Calculated properties

monoclinic Sr12SiGe3O4 [Pm] was studied in DFT (PBEsol), where its formation energy from the elements equals -1.46 eV/atom.

A slab cut parallel to the (10-10) plane of Hf2ZnC (around 8 Å in thickness, indices relative to the ordered structure's axes) was studied in DFT (r2SCAN), where its density of states within about 0.2 eV of the Fermi energy equals 0.646 states/eV per atom.

orthorhombic Pd12TeSeS2 [Imm2] was studied in DFT (PBEsol), where its mean nearest-neighbour (NN) distance of tellurium for a coordination number of 6 equals 2.528 Å.

A Mn-on-Cu substitution (Mn_Cu) in orthorhombic CoAg2Cu [Pmm2] (with 25% manganese) was studied in HSEsol, where its largest single-site spin moment (m_max) equals 4.418 Bohr magnetons.

The neutral In vacancy (V_In) (site 1 of 4) in monoclinic In2AlAsSb2 [Pm] (24 atoms per supercell, pure elements as reference) was studied in hybrid DFT (HSE06) (remark: doubtful: it includes the strain energy of another functional's geometry), where its defect formation energy equals 2.90 eV.

Within SOGGA, cubic VCrFe2(110) surface [F-43m] (t_film = 4.0 Å) is found to have a density of states within about 0.2 eV of the Fermi energy of 1.244 states/eV per atom, a spin polarization near E_F of 1.19 % and a largest single-site spin moment (m_max) of 1.724 Bohr magnetons.

Within DFT (PBEsol), the (100) surface of YNbSi [P4/nmm] (11.9 Å film) is found to have a WF of 3.63 eV.

tetragonal YAuCuSi2(100) surface [I-4m2] (t_film = 10.1 Å) was studied in r2SCAN+SOC, where its theoretical bandgap energy equals 0.00 eV.

The neutral S vacancy (V_S) (5-fold site) in hexagonal La4MnOS6 [P63mc] (24 atoms/cell) was studied in optPBE-vdW (remark: not the ground state), where its theoretical max. energy gap near E_F equals 0.306 eV and its theoretical electronic gap between occupied and empty levels equals 0.167 eV.

monoclinic V8AlGe2(110) surface [C2/m] (t_film = 7.9 Å) was studied in WC (remark: doubtful: it includes the strain energy of another functional's geometry), where its surface energy σ equals 2.89 J m⁻².

Within hybrid DFT (HSE06), the (111) surface of vacancy-ordered double perovskite K2TiCl6 [Fm-3m] (5.6 Å film) is found to have a theoretical bandgap energy of 3.69 eV.

monoclinic Hg2Zn8S2Te3Se5 [C2] was studied in Stillinger-Weber (force field), where its bulk modulus B equals 70 GPa.

Within hybrid DFT (HSE06), Ag9Cu9Al16In2 [Cm] (far pair) is found to have a density of states within about 0.4 eV of the Fermi energy of 0.249 states/eV per atom.

hexagonal Zr3Ir2AuAl3(10-10) surface [P-62m] (t_film = 18.9 Å) was studied in DFT (r2SCAN), where its density of states within about 0.2 eV of the Fermi energy equals 0.446 states/eV per atom.

The neutral In vacancy (V_In) (site 7 of 7) in rhombohedral In7PAs4Sb2 [R3m] (42 atoms/cell) was studied in DFT (LDA) (remark: doubtful: the moment doesn't fit the electron count, so bands are partly filled on this k-mesh), where its theoretical electronic gap between occupied and empty levels equals 0.000 eV.

monoclinic Ca4PBr5(010) surface [C2/m] (t_film = 8.3 Å) was studied in r2SCAN+SOC (remark: doubtful: it includes the strain energy of another functional's geometry), where its surface energy σ equals 0.54 J m⁻².

Within BEEF-vdW, a Sb-on-Pb substitution (Sb_Pb) (5-fold site) in monoclinic Cs3NaPb4 [P21/m] (1/16 substitution) (remark: doubtful: it includes the strain energy of another functional's geometry) is found to have a substitution energy of -0.08 eV.

Within PET-OMat-S+D3(BJ) (machine-learned potential), Ba3SrZr2S4Te4 [Amm2] is found to have a bulk modulus B of 48 GPa.

Within r2SCAN+D4, the (10-10) surface of CuAuO2 [P63/mmc] (7.7 Å film) is found to have a magnetic moment per atom of 0.00 μB/atom.

Within r2SCAN+rVV10, Mo3S2SeTe3 [Cm] is found to have a formation energy from the elements of -0.61 eV/atom.

A P-on-Sb substitution (P_Sb) (site 3 of 3) in rhombohedral InGa4As2Sb3 [R3m] (1/9 substitution) was studied in SOGGA11 (remark: doubtful: it includes the strain energy of another functional's geometry), where its substitution energy equals -0.56 eV.

Within PET-OMat-S (machine-learned potential), tetragonal YScZnIn [P42/mmc] is found to have a volume per atom of 23.0 Å3/atom.

triclinic Ti2Ta2C3 [P-1] was studied in PBEsol+DMFT, where its largest long-lived d-shell local moment in the paramagnetic state equals 0.068 Bohr magnetons, its maximum instantaneous local moment of a d shell equals 1.535 Bohr magnetons and its quasiparticle mass renormalisation equals 1.065.

monoclinic BaI2O6(010) surface [C2/c] (t_film = 7.9 Å) was studied in DFT (PBEsol), where its surface energy σ equals 0.32 J m⁻².

orthorhombic HfZrSn(001) surface [Pnma] (t_film = 13.6 Å) was studied in DFT (r2SCAN), where its WF equals 3.22 eV.

Within r2SCAN+D3(BJ)-ATM, Ca substituting for Sr in SrSiO3 [Pm-3m] (1 in 8) is found to have a theoretical max. energy gap near E_F of 4.004 eV and a theoretical electronic gap between occupied and empty levels of 4.004 eV.

Within DFT (PBEsol), monoclinic MgZn3Cd2S2Se4 [Cm] is found to have an orientationally averaged effective hole mass (harmonic average) of 0.307 m0 and an enthalpy of mixing ΔH_mix from the Cm end members MgZn5S2Se4 and MgCd5S2Se4 of 9.251 meV/atom.

Within hybrid DFT (HSE06), the (100) surface of V5Ir [Cmmm] (8.5 Å film) is found to have a density of states within about 0.2 eV of the Fermi energy of 0.672 states/eV per atom.

Within DFT (r2SCAN), a Ga-on-Sn substitution (Ga_Sn) (site 2 of 4) in monoclinic Sn4Si3Ge5 [Cm] (with 25% gallium) is found to have a length of lattice vector a of 21.43 Å, a b lattice parameter of 4.073 Å, a lattice constant c of 6.833 Å, an average bond length at the dopant site (4 nearest neighbors) of 2.531 Å and a change in average atomic volume of -3.899 %.

An In-on-Zn substitution (In_Zn) (site 1 of 3) in monoclinic Mg2Zn3Se2Te3 [Cm] (1/9 substitution) was studied in r2SCAN+D3(BJ)-ATM (remark: doubtful: the moment doesn't fit the electron count, so bands are partly filled on this k-mesh), where its total spin magnetic moment of the cell equals 0.875 Bohr magnetons and its largest single-site spin moment (m_max) equals 0.206 Bohr magnetons.

NiCu5Al4 [P3m1] was studied in PET-OMat-S (machine-learned potential), where its Voigt–Reuss–Hill shear modulus equals 30.11 GPa, its Young's modulus (Voigt–Reuss–Hill average) equals 82.86 GPa, its elastic stiffness c11 equals 176.9 GPa, its elastic stiffness c12 equals 98.09 GPa, its elastic stiffness c13 equals 71.93 GPa and its elastic stiffness c33 equals 167.0 GPa.

orthorhombic CoNi3Al3(100) surface [Imm2] (t_film = 4.0 Å) was studied in DFT (r2SCAN), where its magnetic moment per atom equals 0.37 μB/atom.